Q: What does r²SCAN give for the (10-1) surface of Bi3TiNbO9 in P21?
A: The IP is 6.67 eV.

Task: estimate the r²SCAN result for a (100) slab of forsterite (dimagnesium silicate) in Pnma.
Answer: IP 5.84 eV

Q: What does r²SCAN give for the (110) surface of NiSiO3 in C2/c?
A: The IP is 6.73 eV.

Task: estimate the r2SCAN+rVV10 result for a (10$\bar{1}$) slab of Pb$_{2}$BrCl$_{3}$ in C2/m.
Answer: IP 7.34 eV

Task: estimate the r²SCAN result for a (10$\bar{1}$4) slab of NaBiSe$_{2}$ in R$\bar{3}$m.
Answer: IP 5.04 eV

Q: What does r2SCAN+U+rVV10 give for a (001) slab of CuV(PO$_{4}$)$_{2}$ in P$\bar{1}$?
A: The IP is 6.52 eV.

Task: estimate the r²SCAN result for the (010) surface of Ca2PN3 in Cmce.
Answer: IP 2.30 eV

Q: What does r2SCAN+D4 give for the (0001) surface of hexagonal Ge2Sb2Te5 in P-3m1?
A: The IP is 5.13 eV.

Task: estimate the r2SCAN+rVV10 result for a (10$\bar{1}$2) slab of Y$_{2}$ScN$_{3}$ in P$\bar{3}$m1.
Answer: IP 3.42 eV

Q: What does r²SCAN give for a (40$\bar{3}$) slab of Ba$_{6}$Sb$_{3}$O$_{2}$ in C2/m?
A: The IP is 2.09 eV.

Q: What does r²SCAN give for the (001) surface of K2Mo2O7 in P-1?
A: The IP is 6.74 eV.

Task: estimate the r2SCAN+rVV10 result for a (11$\bar{2}$0) slab of CdGa$_{4}$P$_{4}$S in R3m.
Answer: IP 5.65 eV

Q: What does r2SCAN+rVV10 give for the (100) surface of ScAsS in Pnma?
A: The IP is 5.84 eV.

Task: estimate the r²SCAN result for the (10-10) surface of Sr3Fe3TaSi2O14 in P321.
Answer: IP 5.89 eV

Q: What does r2SCAN+rVV10 give for the (10-14) surface of alpha-NaFeO2-type SrHfN2 in R-3m?
A: The IP is 2.99 eV.

Task: estimate the r²SCAN result for the (10-1) surface of LiBa16Cu31O32 in C2/m.
Answer: IP 3.30 eV

Q: What does r²SCAN give for a (100) slab of La$_{3}$SbO$_{3}$ in C2/m?
A: The IP is 2.31 eV.

Task: estimate the r²SCAN result for a (100) slab of La$_{2}$Si$_{3}$O$_{9}$ in C2/c.
Answer: IP 7.63 eV

Q: What does r2SCAN+rVV10 give for a (102) slab of Mg$_{2}$CdZnS$_{4}$ in I$\bar{4}$2m?
A: The IP is 6.55 eV.

Q: What does r²SCAN give for a (01$\bar{1}$2) slab of Ba$_{3}$In$_{4}$O$_{9}$ in R32?
A: The IP is 4.30 eV.

Task: estimate the r²SCAN result for a (100) slab of Zn$_{5}$In$_{2}$S$_{8}$ in I$\bar{4}$m2.
Answer: IP 6.19 eV

Task: estimate the r²SCAN result for the (11-20) surface of Ca4PtO6 in R-3c.
Answer: IP 3.96 eV

Task: estimate the r²SCAN result for a (001) slab of SrBe$_{2}$N$_{2}$ in I4/mcm.
Answer: IP 1.39 eV

Q: What does r²SCAN give for the (0001) surface of AlS in P63/mmc?
A: The IP is 6.24 eV.